CGe3Si2Sn2 (Cm, #8); PET-OMAD-S (machine-learned potential); bulk modulus: 75 GPa
AlCY2 (R-3m, #166); DFT (PBEsol); bulk modulus: 70 GPa
AlGa3N3Sb (Amm2, #38); hybrid DFT (HSE06); bulk modulus: 102 GPa
CdPb4S5 (I4, #79); MACE-MPA-0 (machine-learned potential); bulk modulus: 40 GPa
Fe4Nb5Pd2Ti (I4/mmm, #139); MACE-MPA-0 (machine-learned potential); bulk modulus: 176 GPa
HgPb2Se4Sn (P2/m, #10); DFT (PBEsol); bulk modulus: 57 GPa
Cs2O3Pb2 (R-3m, #166); MACE-MPA-0 (machine-learned potential); bulk modulus: 23 GPa
Cs2HfNa2SSe3 (P1, #1); DFT (PBEsol); bulk modulus: 10 GPa
Ag4AsO12PTa2 (P1, #1); SevenNet-l3i5 (machine-learned potential); bulk modulus: 55 GPa
BaLaNi2Sb2 (P-3m1); hybrid DFT (HSE06); bulk modulus: 69 GPa
Cu2PtTi (Cmcm, #63); SevenNet-0 (machine-learned potential); bulk modulus: 134 GPa
LaMo2Ga2C (P4/mmm); hybrid DFT (HSE06); bulk modulus: 157 GPa
Fe4Ag5 (I4/mmm); MACE-MPA-0 (machine-learned potential); bulk modulus: 93 GPa
GeLuS (P4/nmm, #129); hybrid DFT (HSE06); bulk modulus: 88 GPa
BiCs2Li2Rb2Sb (Pm, #6); DFT (PBEsol); bulk modulus: 13 GPa
HgZn7S4Se4 (P3m1); PET-OMat-S (machine-learned potential); bulk modulus: 59 GPa
CsScS2 (P-3m1); DFT (PBEsol); bulk modulus: 50 GPa
O2SeSrZr (P4mm, #99); DFT (PBEsol); bulk modulus: 93 GPa
AgAsLi2 (P63/mmc, #194); hybrid DFT (HSE06); bulk modulus: 49 GPa
GaLa4PS2 (P2/m, #10); DFT (PBEsol); bulk modulus: 73 GPa
Al4NP3 (P3m1); MACE-MPA-0 (machine-learned potential); bulk modulus: 102 GPa
Y2PtZn (P4/mmm); hybrid DFT (HSE06); bulk modulus: 80 GPa
Cd6HgS6Se (R3m, #160); Stillinger-Weber (force field); bulk modulus: 61 GPa
Ge6O8Si (F-43m, #216); MACE-MPA-0 (machine-learned potential); bulk modulus: 49 GPa